Pb3SnSeSTe2 [Cm] by WC (remark: doubtful: it includes the strain energy of another functional's geometry) => energy relative to the Pm order with 40% unlike pairs -3.295 meV/atom